Q: What does transition-state theory on HSE06-D3(BJ)//r2SCAN+rVV10 give for the reaction O-H* + Ru(EtCp)2 → O-Ru(EtCp)* + EtCpH (Ru(EtCp)2 = bis(ethylcyclopentadienyl)ruthenium) at a full inhibitor layer of trimethoxy(propyl)silane (bound by Si(nPr)(OMe)3 + H* → SiC5H13O2* + CH4O; 2.0 per nm²), less one molecule per cell, on amorphous WO₃, OH coverage 4.1 nm⁻² (native WOx model) (1.46 nm² supercell, gas pressure 10 Pa) (remark: not checked against measurements; from a constrained structure, not a true saddle; one patch of a glass that a learned potential made; with estimated vibrations)?
A: The log10 of the net rate per site in s⁻¹, ignoring competing reactions (150 °C) is -5.9, the log10 of the net rate per site in s⁻¹, ignoring competing reactions (250 °C) is -3.9 and the log10 of the net rate per site in s⁻¹, ignoring competing reactions (350 °C) is -2.9.

Task: estimate the r2SCAN result for C at the Si position in alpha-quartz SiO₂ [P3₂21] (spin state with total moment 1 μB for defect charge -1 and 0 μB for defect charge -2) (remark: it has rearranged away from the named sites; one charge is never the lowest (negative U); the same atoms are lower as another defect; a lower electronic state was found; such energies were too low in their lab check).
Answer: vertical photoionization energy (electron release from charge -2) 2.24 eV and vertical emission energy if radiative (hole capture at charge -2) 4.37 eV

Q: What does PBEsol on r2SCAN+rVV10 geometries give for a shorted metal-ferroelectric-metal structure of Pca2_1 Hf₀.₅Zr₀.₅O₂(001) with Mo(110) as top and bottom electrodes (8 cation planes thick, ordered alloy, bcc Mo strained to fit the film, abrupt single-domain model, polarization counted from cubic fluorite, with Ta in place of all the outermost cations and 1/2 O added for each outermost cation at its top interface) (remark: not checked against measurements)?
A: The difference between the polarities in the two interfaces' mean electron barrier (polarized up minus down) is -0.28 eV and the energy difference between the polarities (polarized up minus down) is -0.44 J/m².

Task: estimate the PBEsol ΔSCF on HSE06 geometries result for a Ge atom (bonded to 4 Ge at 2.45 to 2.48 Å; 0.8 Å into the Ge from the interface) in a stack of GeO₂-on-germanium system with (110) substrate orientation (remark: atoms' shifts narrowly missed their lab check; one small model of the interface).
Answer: core-level Ge 2p binding-energy shift (relative to the mean line inside the Ge) 0.07 eV, initial-state part of the Ge 2p shift (relative to the mean line inside the Ge) -0.01 eV and final-state (screening) part of the Ge 2p shift (relative to the mean line inside the Ge) 0.08 eV